gaseous AsEt2, name: diethylarsenic; ωB97X-D3(BJ); As(center)–C(ligand) distance 1.963 Å; C–As–C interatomic angle 96 degrees
gaseous AsMe2I; PBE0-D3(BJ); As-C internuclear separation (center-ligand) 1.960 Å; As-I internuclear separation (center-ligand) 2.568 Å; IAO partial charge of the central As atom 0.51 e; q_Bader(As), central atom 0.83 e
gaseous As(CF3)2, name: bis(trifluoromethyl)arsenic; ωB97X-D3(BJ); As(center)–C(ligand) distance 2.009 Å; C–As–C interatomic angle 95 degrees
gaseous AsMe2(SiMe3); PBE0-D3(BJ); As-C internuclear separation (center-ligand) 1.974 Å; As-Si internuclear separation (center-ligand) 2.368 Å; IAO partial charge of the central As atom 0.23 e; q_Bader(As), central atom 0.10 e
gaseous As(nPr)3; PBE0-D3(BJ); As-C internuclear separation (center-ligand) 1.972 Å; IAO partial charge of the central As atom 0.51 e; q_Bader(As), central atom 0.85 e